Q: What does r2SCAN give for GaAlBSb$_3$ (space group Cm)?
A: The lattice constant a is 7.161 Å, the lattice constant b is 12.41 Å, the lattice constant c is 7.211 Å, the density is 5.195 g/cm³, the mean distance to the nearest neighbour is 2.441 Å and the β of the conventional cell is 109.4 °.

Q: What does LDA give for a neutral vacancy on the aluminum sublattice in Y$_6$Al$_2$N (space group Fm-3m) (36-atom cell, μ$_i$ = μ$_i$(pure element)) (remark: doubtful: it includes the strain energy of another functional's geometry)?
A: The formation energy is 3.4 eV.

Q: What does r2SCAN give for substitutional zirconium on the tungsten site in 2H-tungsten telluride (1-in-8 replacement)?
A: The calculated gap between filled and empty levels is 0.000 eV.

Q: What does HSE06 give for the (11-20) surface of InGaAlAs3 (space group P3m1) (10.3 Å film)?
A: The calculated band gap is 1.5 eV.

Q: What does PBEsol give for cesium strontium bromide(11-20) surface (space group R3c) (12.5 Å slab)?
A: The electron affinity is 2.4 eV.

Task: estimate the LDA result for Zn substituting for Cu in La3Cu4Al4 (space group I-42m) (1 in 12) (remark: doubtful: it includes the strain energy of another functional's geometry).
Answer: substitution energy -0.1 eV

Q: What does AM05 give for Sr$_2$GaGeN (space group P2$_1$/m)?
A: The calculated band gap is 0.0 eV.

Task: estimate the HSE12 result for MoNiAu$_2$(110) surface (space group P4mm) (7.8 Å slab) (remark: doubtful: it includes the strain energy of another functional's geometry).
Answer: surface energy 1.5 J/m2